DFT results

InGaZnO4 (P2/m, No. 10), Zn-site vacancy next to a Ga-on-Zn antisite defect, Ga and Zn ordered in rows, charge 0, spin 1/2, about Cs symmetry, nucleus: In with 6 O at 2.12 to 2.22 Å, 2.22 Å from the atom with the most spin by HSE06 (remark: this charge is never the stable one; the isotropic part lacks core polarization) -> ¹¹⁵In isotropic hyperfine constant -144 MHz, anisotropic ¹¹⁵In hyperfine interaction constant b (A∥ = a + 2b) 0.26 MHz
bixbyite In2O3 (Ia-3), interstitial F next to interstitial H, charge +1, spin 1/2, about C1 symmetry, nucleus: In with 6 O at 2.09 to 2.24 Å, 2.24 Å from the atom with the most spin by DD-PBE0 on HSE06 geometries (remark: the defect's images may have set the spin's place; the isotropic part lacks core polarization) -> ¹¹⁵In isotropic hyperfine constant -278 MHz, anisotropic ¹¹⁵In hyperfine interaction constant b (A∥ = a + 2b) -5.62 MHz